Simulation summary

[PBEsol] YBiO2Se [No. 63]: V/N = 17.6 A^3/atom
[r2SCAN] Ba3SrCaO5 [No. 8]: crystallographic density Dx = 5.425 g/cm³, unit-cell edge length a = 11.82 Å, length of lattice vector b = 5.352 Å, lattice parameter c = 8.387 Å, interaxial angle β in the conventional cell = 134.4 degrees, mean bond length at the Sr site for 6-fold coordination = 2.631 Å
[r2SCAN] MnFe2Ga3 [Cmmm]: unit-cell edge length a = 3.743 Å, length of lattice vector b = 11.33 Å, lattice parameter c = 3.741 Å, crystallographic density Dx = 7.862 g/cm³, average nearest-neighbor distance = 2.624 Å
[PBEsol] Pd4SiGe3 [No. 25]: formation energy = 0.37 eV atom⁻¹
[RPA@r2SCAN] BaWO3 [No. 221]: formation energy = -2.54 eV atom⁻¹
[PBEsol] Hf3ZrTa4N4 [No. 107]: electronic DOS in a window of about ±0.4 eV centered on the Fermi energy = 0.448 states/eV per atom, G_Hill = 110.1 GPa, VRH Young's modulus = 286.0 GPa, largest normal-mode wavenumber at the simulation cell's Brillouin-zone center = 594.5 cm⁻¹, mixing energy relative to ZrTaN and HfTaN in the P4/nmm structure = 0.606 meV per atom, Poisson's ratio (Hill) = 0.299
[HSE06] Ga5N3O3 [No. 25]: calculated electronic band gap = 3.26 eV
[PBEsol] SrCaNI [P-6m2]: total (electronic + ionic) dielectric constant = 15.2
[PET-OMAD-S (machine-learned potential)] Sn3As2SeS5 [P1], +1% biaxial strain in the (010) plane: E(ε) − E(0) = 0.692 meV per atom, mean in-plane stress (negative in compression) = 0.418 GPa
[r2SCAN] SrMgCu2Cd2 [P-3m1] (remark: without LO-TO splitting): maximum zone-center phonon frequency (no LO-TO splitting) = 214 cm⁻¹
[PBEsol] VCrB2 [No. 38], at 2.5 GPa (remark: without LO-TO splitting): maximum zone-center phonon frequency (no LO-TO splitting) = 827 cm⁻¹
[HSE06] HgScAu2Si2 [No. 187], +4.5% biaxial strain parallel to (0001), zero out-of-plane strain (remark: without LO-TO splitting): maximum zone-center phonon frequency (no LO-TO splitting) = 281 cm⁻¹